(10-10) W₂N surface (No. 194), terminated by W₂N over W₂N / r²SCAN / surface energy γ 3.04 J/m^2